Calculated properties

NbCr2C2 (0001) surface (P-3m1, No. 164), non-spin-polarized | DFT (PBEsol) | workfunction 4.20 eV
Nb2W3Mo4 (11-22) surface (P-3m1, No. 164) | DFT (r2SCAN) | workfunction 3.89 eV
ScPtZn2 (Fm-3m), (331) surface | DFT (r2SCAN) | workfunction 3.73 eV
Zr3O (120) surface (Imma, No. 74) | DFT (r2SCAN) | workfunction 3.12 eV